Formula & Space group & System & Method & Result \\
\hline
Pd$_8$TeS & P$\bar{4}$ & - & GGA-PBEsol & density of states N(E) averaged over approximately E$_F$ ± 0.4 eV 0.525 states/eV per atom; Hill-averaged shear modulus G$_H$ 42.66 GPa; E$_{VRH}$ 118.0 GPa; maximum phonon frequency at Γ (simulation cell) 290.1 cm^-1; enthalpy of mixing ΔH$_{mix}$ from the P$\bar{4}$21c end members Pd$_4$S and Pd$_4$Te 2.312 meV per atom; polycrystalline Poisson's ratio ν (Hill average) 0.382 \\
W2C & Pbcn & Mo substituting for W, 1 in 16 & r2SCAN+rVV10 & density of states N(E) averaged over approximately E$_F$ ± 0.4 eV 0.461 states/eV per atom \\